[DFT-r2SCAN] Be2SnSiAs4 (space group I-4), +1.6% biaxial strain in the (110) plane, other dimensions held (remark: without LO-TO splitting): ω_max(Γ) = 517 cm^-1
[SevenNet-l3i5 (machine-learned potential)] Au4TeSe5 (space group I4/m): compression modulus = 51 GPa
[MS2] cubic ordered NiAl₀.₇₅In₁.₂₅ (space group P4̄3m, cubic) (remark: doubtful: it includes the strain energy of another functional's geometry): heat of formation = -0.20 eV atom⁻¹
[DFT-r2SCAN] trigonal InGaAlP₃ (space group P3m1, trigonal), +1% (0001) biaxial strain: E_strained − E_unstrained = 2.370 meV atom⁻¹, avg. in-plane stress (+ = tension) = 1.711 GPa
[r²SCAN+D4] trigonal AlBiO₄ (space group P3₁21, trigonal): computed Eg^dir = 1.780 eV
[SOGGA] hexagonal ZrPtIn (space group P6̄2m, hexagonal): second-order elastic constant C33 = 187.6 GPa, second-order elastic constant C44 = 88.74 GPa, νH = 0.312, polycrystalline longitudinal sound velocity = 4.651 km/s, polycrystalline transverse sound velocity = 2.433 km/s, θD^el = 303.8 K
[BLYP] tetragonal Hf₂Ta₂CN₃ (space group P4mm, tetragonal), constrained to the Hf₂Zr₂CN₃ lattice: density of states within about 0.2 eV of the Fermi energy = 0.382 states/eV per atom
[PET-OMAD-S (machine-learned potential)] tetragonal LaIrAl₆ (space group P4/mmm, tetragonal): wavenumber of the lowest-lying optical phonon at the Brillouin zone centre (negative if imaginary) = 41.53 cm^-1
[DFT-r2SCAN] tetragonal Ca₄BiS₂I (space group I4/mmm, tetragonal): volume per atom = 28.8 Å³ per atom
[DFT-PBEsol] tetragonal LaMnFeGe₂ (space group I4̄m2, tetragonal): wavenumber of the lowest-lying optical phonon at the Brillouin zone centre (negative if imaginary) = 113.3 cm^-1
[SCAN] trigonal In₃Sb₂ (space group P3̄m1, trigonal): density of states within about 0.2 eV of the Fermi energy = 0.376 states/eV per atom
[MACE-MPA-0 (machine-learned potential)] rhombohedral ordered In₀.₇₅Al₀.₂₅Sb₀.₅As₀.₅ (space group R3m, rhombohedral), (0001)-plane biaxial strain: +2.4%, cell clamped out of plane (remark: without LO-TO splitting): ω_max(Γ) = 294 cm^-1